First-principles data

1. dissociative electron capture by gaseous SiF$_2$(OH)$_2$ to give SiF(OH)$_2$⁻ and atomic fluorine: B2GP-PLYP-D3(BJ)//ωB97X-D3(BJ) (remark: not checked against measurements) reaction threshold energy from thermochemistry at 0 K 5.42 eV
2. electron-induced cleavage of a free HfCl$_2$(NH$_3$) molecule into neutral HfCl$_2$, the NH$_3$⁺ fragment ion and 2 outgoing electrons: B2GP-PLYP-D3(BJ)//ωB97X-D3(BJ) (remark: not checked against measurements; spin-contaminated) reaction threshold energy from thermochemistry at 0 K 10.88 eV
3. the gas-phase dissociative electron attachment e⁻ + AlI3 → AlI2 + I⁻: B2GP-PLYP-D3(BJ)//ωB97X-D3(BJ) (remark: not checked against measurements) reaction threshold energy from thermochemistry at 0 K 0.40 eV
4. the gas-phase dissociative electron attachment e⁻ + CCl2Br2 → CCl2Br + Br⁻: PBE0-D3(BJ)//ωB97X-D3(BJ) (remark: not checked against measurements) reaction threshold energy from thermochemistry at 0 K -1.12 eV
5. gas-phase dissociative ionization e⁻ + InCl3(NCMe) → InCl3 + MeCN⁺ + 2 e⁻, NCMe: acetonitrile: B2GP-PLYP-D3(BJ)//ωB97X-D3(BJ) (remark: not checked against measurements) reaction threshold energy from thermochemistry at 0 K 13.05 eV
6. gas-phase ion-pair formation e⁻ + CuF(vtms) → Cu(vtms)⁺ (rearranged) + F⁻ + e⁻, vtms: vinyltrimethylsilane: r²SCAN-D4//ωB97X-D3(BJ) (remark: not checked against measurements) reaction threshold energy from thermochemistry at 0 K 8.15 eV
7. gas-phase EI fragmentation pathway Pt(CO)$_2$(PH$_3$) + e⁻ → [Pt(CO)(PH$_3$)]⁺ + CO + 2e⁻: PBE0-D3(BJ)//ωB97X-D3(BJ) (remark: not checked against measurements) reaction threshold energy from thermochemistry at 0 K 9.14 eV
8. gas-phase dissociative ionization e⁻ + Mg(OH)(OMe) → Mg(OMe)⁺ + OH + 2 e⁻: B2GP-PLYP-D3(BJ)//ωB97X-D3(BJ) (remark: not checked against measurements) reaction threshold energy from thermochemistry at 0 K 11.99 eV
9. electron-induced cleavage of a free SiCl$_3$(NH$_3$) molecule into neutral SiCl$_3$, the NH$_3$⁺ fragment ion and 2 outgoing electrons: PBE0-D3(BJ)//ωB97X-D3(BJ) (remark: not checked against measurements) reaction threshold energy from thermochemistry at 0 K 10.37 eV
10. the gas-phase dissociative electron attachment e⁻ + CClBr2 → CBr2⁻ + Cl: CCSD(T)//ωB97X-D3(BJ) (remark: not checked against measurements) reaction threshold energy from thermochemistry at 0 K 0.93 eV
11. electron-impact fragmentation of GaHI$_2$ gas into the cation GaHI⁺ and the atomic anion I⁻: PBE0-D3(BJ)//ωB97X-D3(BJ) (remark: not checked against measurements) reaction threshold energy from thermochemistry at 0 K 7.28 eV
12. gas-phase ion-pair formation e⁻ + Al(iPr)Cl2 → Al(iPr)Cl⁺ + Cl⁻ + e⁻: ωB97M-V//ωB97X-D3(BJ) (remark: not checked against measurements) reaction threshold energy from thermochemistry at 0 K 8.20 eV
13. the gas-phase ion-pair formation e⁻ + MoOBr2 → MoOBr⁺ + Br⁻ + e⁻: r²SCAN-D4//ωB97X-D3(BJ) (remark: not checked against measurements) reaction threshold energy from thermochemistry at 0 K 8.78 eV
14. gas-phase ion-pair formation e⁻ + Hf(OMe)4(CO) → Hf(OMe)4⁻ + CO⁺ + e⁻: B2GP-PLYP-D3(BJ)//ωB97X-D3(BJ) (remark: not checked against measurements) reaction threshold energy from thermochemistry at 0 K 14.96 eV
15. the gas-phase dissociative ionization e⁻ + PhSH → C6H5S (SMILES [S]c1ccccc1) + H⁺ + 2 e⁻, parent molecule: benzenethiol: r²SCAN-D4//ωB97X-D3(BJ) (remark: not checked against measurements) reaction threshold energy from thermochemistry at 0 K 16.88 eV
16. dissociative electron capture by gaseous RuO$_3$ to give RuO$_2$⁻ and atomic oxygen: r²SCAN-D4//ωB97X-D3(BJ) (remark: not checked against measurements) reaction threshold energy from thermochemistry at 0 K 2.66 eV
17. electron-induced cleavage of a free GeH$_2$(CF$_3$) molecule into neutral GeH$_2$, the CF$_3$⁺ fragment ion and 2 outgoing electrons: r²SCAN-D4//ωB97X-D3(BJ) (remark: not checked against measurements) reaction threshold energy from thermochemistry at 0 K 11.25 eV
18. gas-phase dissociative electron attachment e⁻ + AsMe3 → AsMe2⁻ + CH3: ωB97M-V//ωB97X-D3(BJ) (remark: not checked against measurements) reaction threshold energy from thermochemistry at 0 K 2.10 eV
19. gas-phase dissociative electron attachment e⁻ + SiMe3(nBu) → SiMe2(nBu)⁻ + CH3: PBE0-D3(BJ)//ωB97X-D3(BJ) (remark: not checked against measurements) reaction threshold energy from thermochemistry at 0 K 3.00 eV
20. gas-phase dissociative ionization e⁻ + Ru(allyl)Br → RuBr + allyl⁺ + 2 e⁻: PBE0-D3(BJ)//ωB97X-D3(BJ) (remark: not checked against measurements) reaction threshold energy from thermochemistry at 0 K 11.23 eV
21. the gas-phase ion-pair formation e⁻ + AlMe(Me-amd) → Al(Me-amd)⁺ + CH3⁻ + e⁻, Me-amd: N,N'-dimethylacetamidinato: B2GP-PLYP-D3(BJ)//ωB97X-D3(BJ) (remark: not checked against measurements) reaction threshold energy from thermochemistry at 0 K 8.53 eV
22. gas-phase reaction e + HOI → IO + H⁺ + 2e: r²SCAN-D4//ωB97X-D3(BJ) (remark: not checked against measurements) reaction threshold energy from thermochemistry at 0 K 17.49 eV
23. the gas-phase dissociative ionization e⁻ + Ir(chd) → Ir + chd⁺ + 2 e⁻, chd: 1,3-cyclohexadiene: CCSD(T)//ωB97X-D3(BJ) (remark: not checked against measurements; some of this molecule's thresholds have a large triples correction; includes a large, rough spin-orbit shift) reaction threshold energy from thermochemistry at 0 K 10.69 eV
24. gas-phase reaction e + SO$_2$F → SO$_2$ + F⁺ + 2e: PBE0-D3(BJ)//ωB97X-D3(BJ) (remark: not checked against measurements) reaction threshold energy from thermochemistry at 0 K 19.42 eV